Formula & Symmetry & Theory & Result \\
\hline
La1 Ti1 Zr1 & P4/nmm & DFT-r2SCAN & electrons per atom (filled shells, Ti 3d) 2.9; band centre from the Fermi level (filled shells, Ti 3d) -1.14 eV \\
Cl5 Np1 Tl1 & C2/c & r²SCAN+U & electrons per atom (filled shells, Cl 3p) 5.3; band centre from the valence band top (filled shells, Cl 3p) -1.75 eV \\
Br1 Ge1 I3 & Pmn2$_{1}$ & r²SCAN+rVV10 & electrons per atom (filled shells, Ge 4s) 1.3; band centre from the valence band top (filled shells, Ge 4s) -9.42 eV; electrons per atom (filled shells, Ge 4p) 2.2; electrons per atom (filled shells, I 5p) 5.1; band centre from the valence band top (filled shells, I 5p) -1.51 eV; electrons per atom (filled shells, Br 4p) 5.2 \\
Ca(SCN)2·4H2O & P3221 & r²SCAN+rVV10 & electrons per atom (filled shells, C 2p) 2.1; band centre from the valence band top (filled shells, C 2p) -3.49 eV; electrons per atom (filled shells, O 2p) 5.0; band centre from the valence band top (filled shells, O 2p) -4.59 eV; electrons per atom (filled shells, N 2p) 3.7; band centre from the valence band top (filled shells, N 2p) -2.74 eV \\
KLi2MnBr6 & P-1 & r²SCAN+U+rVV10 & electrons per atom (filled shells, K 3p) 6.0; band centre from the valence band top (filled shells, K 3p) -12.37 eV; electrons per atom (filled shells, Mn 3d) 5.1; band centre from the valence band top (filled shells, Mn 3d) -3.80 eV; electrons per atom (filled shells, Br 4p) 5.6; band centre from the valence band top (filled shells, Br 4p) -1.66 eV \\
Pd13Sb2 & P-1 & DFT-r2SCAN & electrons per atom (filled shells, Pd 4d) 9.4; band centre from the Fermi level (filled shells, Pd 4d) -2.57 eV; electrons per atom (filled shells, Sb 5s) 1.5; band centre from the Fermi level (filled shells, Sb 5s) -10.36 eV; electrons per atom (filled shells, Sb 5p) 3.0; band centre from the Fermi level (filled shells, Sb 5p) -4.85 eV \\
O6 Pd2 Sb1 & P4$_{2}$/mnm & DFT-r2SCAN & electrons per atom (filled shells, O 2p) 4.9; band centre from the Fermi level (filled shells, O 2p) -4.36 eV \\
Cu3 Hf3 Ni2 & P$\bar{6}$2m & DFT-r2SCAN & electrons per atom (filled shells, Hf 5d) 3.2; band centre from the Fermi level (filled shells, Hf 5d) -2.67 eV; electrons per atom (filled shells, Ni 3d) 8.8; band centre from the Fermi level (filled shells, Ni 3d) -2.66 eV; electrons per atom (filled shells, Cu 3d) 9.7; band centre from the Fermi level (filled shells, Cu 3d) -3.33 eV \\
Bi2 La1 Pd2 & P4/nmm & r²SCAN+rVV10 & electrons per atom (filled shells, La 5d) 2.0; band centre from the Fermi level (filled shells, La 5d) -2.25 eV; electrons per atom (filled shells, La 4f) 0.2; band centre from the Fermi level (filled shells, La 4f) -1.62 eV; electrons per atom (filled shells, Pd 4d) 9.4; band centre from the Fermi level (filled shells, Pd 4d) -3.28 eV \\
La(H$_{2}$PO$_{2}$)$_{3}$·H$_{2}$O & P$\bar{1}$ & r²SCAN+rVV10 & electrons per atom (filled shells, La 5d) 1.1; band centre from the valence band top (filled shells, La 5d) -3.21 eV; electrons per atom (filled shells, La 4f) 0.2; band centre from the valence band top (filled shells, La 4f) -2.12 eV; electrons per atom (filled shells, H 1s) 0.9; band centre from the valence band top (filled shells, H 1s) -4.16 eV \\
Ag1 Ca2 Pd1 & Fm$\bar{3}$m & DFT-r2SCAN & electrons per atom (filled shells, Pd 4d) 9.7; band centre from the Fermi level (filled shells, Pd 4d) -2.78 eV; electrons per atom (filled shells, Ag 4d) 9.9; band centre from the Fermi level (filled shells, Ag 4d) -5.28 eV \\
C2H5ClN6PbS & P21/c & r²SCAN+rVV10 & electrons per atom (filled shells, Pb 6s) 1.9; band centre from the valence band top (filled shells, Pb 6s) -6.28 eV; electrons per atom (filled shells, Pb 6p) 1.2; band centre from the valence band top (filled shells, Pb 6p) -3.32 eV; electrons per atom (filled shells, C 2p) 2.0; band centre from the valence band top (filled shells, C 2p) -6.44 eV \\
Cu3 Ga5 Sc2 & Cmc2$_{1}$ & DFT-r2SCAN & electrons per atom (filled shells, Ga 4p) 2.4; band centre from the Fermi level (filled shells, Ga 4p) -3.48 eV \\
Bi2 Mo1 Ti5 & I4/mmm & DFT-r2SCAN & electrons per atom (filled shells, Bi 6p) 3.7; band centre from the Fermi level (filled shells, Bi 6p) -3.86 eV \\
Al2 Cu1 Rh4 Sc1 & P4/mmm & DFT-r2SCAN & electrons per atom (filled shells, Al 3p) 2.1; band centre from the Fermi level (filled shells, Al 3p) -3.46 eV \\
Fe2 Pt5 & C2/c & DFT-r2SCAN & electrons per atom (filled shells, Fe 3d) 6.4; band centre from the Fermi level (filled shells, Fe 3d) -3.79 eV; electrons per atom (filled shells, Pt 5d) 9.0; band centre from the Fermi level (filled shells, Pt 5d) -3.53 eV \\
Ga1 Ir2 O6 & P321 & DFT-r2SCAN & electrons per atom (filled shells, O 2p) 4.8; band centre from the Fermi level (filled shells, O 2p) -4.60 eV \\
ErAgW2O8 & C2/m & DFT-r2SCAN & electrons per atom (filled shells, Ag 4d) 9.9; band centre from the valence band top (filled shells, Ag 4d) -1.11 eV; electrons per atom (filled shells, Er 5d) 1.1; band centre from the valence band top (filled shells, Er 5d) -3.80 eV; electrons per atom (filled shells, W 5d) 3.1; band centre from the valence band top (filled shells, W 5d) -4.65 eV \\
In1 Pd6 Sb1 Sr2 & C2/m & DFT-r2SCAN & electrons per atom (filled shells, Pd 4d) 9.5; band centre from the Fermi level (filled shells, Pd 4d) -2.69 eV; electrons per atom (filled shells, In 5s) 1.3; band centre from the Fermi level (filled shells, In 5s) -6.00 eV; electrons per atom (filled shells, In 5p) 2.3; band centre from the Fermi level (filled shells, In 5p) -2.43 eV \\
C$_{14}$H$_{20}$N$_{4}$S & P2$_{1}$ & r²SCAN+rVV10 & electrons per atom (filled shells, C 2p) 2.8; band centre from the valence band top (filled shells, C 2p) -5.55 eV; electrons per atom (filled shells, H 1s) 0.7; band centre from the valence band top (filled shells, H 1s) -5.92 eV; electrons per atom (filled shells, N 2p) 3.3; band centre from the valence band top (filled shells, N 2p) -5.01 eV \\
Al7 Ga4 Y3 & C2/m & DFT-r2SCAN & electrons per atom (filled shells, Y 4d) 2.3; band centre from the Fermi level (filled shells, Y 4d) -2.65 eV; electrons per atom (filled shells, Ga 4s) 1.0; band centre from the Fermi level (filled shells, Ga 4s) -7.48 eV; electrons per atom (filled shells, Ga 4p) 2.4; band centre from the Fermi level (filled shells, Ga 4p) -3.83 eV \\
RhIr2Pt & P4mm & DFT-r2SCAN & electrons per atom (filled shells, Rh 4d) 8.2; band centre from the Fermi level (filled shells, Rh 4d) -3.00 eV; electrons per atom (filled shells, Ir 5d) 7.8; band centre from the Fermi level (filled shells, Ir 5d) -3.97 eV; electrons per atom (filled shells, Pt 5d) 8.9; band centre from the Fermi level (filled shells, Pt 5d) -3.88 eV \\
Rh1 V1 Zr2 & P4/mmm & DFT-r2SCAN & electrons per atom (filled shells, Zr 4d) 3.1; band centre from the Fermi level (filled shells, Zr 4d) -2.32 eV; electrons per atom (filled shells, V 3d) 3.8; band centre from the Fermi level (filled shells, V 3d) -1.73 eV; electrons per atom (filled shells, Rh 4d) 8.3; band centre from the Fermi level (filled shells, Rh 4d) -3.11 eV \\
Ga2 Ni5 Rh1 & Pbam & DFT-r2SCAN & electrons per atom (filled shells, Ga 4p) 2.4; band centre from the Fermi level (filled shells, Ga 4p) -4.23 eV \\